At the r2SCAN+D3(BJ) level, MgP2Pb (I-42d) shows a hole mass (harmonic mean over directions) of 0.225 m_e.

According to DFT-PBEsol, LiAg5I6 (P31m) has a hole mass (harmonic mean over directions) of 0.508 m_e, a shear modulus (Hill average) of 5.82 GPa, a Young's modulus (Hill average) of 16.34 GPa, a highest zone-centre vibration of the computed cell of 276.2 cm⁻¹, an energy of mixing from AgI and LiI in the P63mc structure of 1.130 meV/atom and a Poisson's ratio (Hill average) of 0.404.

At the TASK level, Sr2MgS3 (P-3m1) shows a hole mass (harmonic mean over directions) of 0.638 m_e.

According to HSEsol, Cu2ZnCdGa2S6 (P1) has a hole mass (harmonic mean over directions) of 0.478 m_e, a shear modulus (Hill average) of 33.03 GPa, a Young's modulus (Hill average) of 87.19 GPa, a highest zone-centre vibration of the computed cell of 387.8 cm⁻¹, an energy of mixing from CuCdGaS3 and CuZnGaS3 in the Cm structure of -1.797 meV/atom and a Poisson's ratio (Hill average) of 0.320.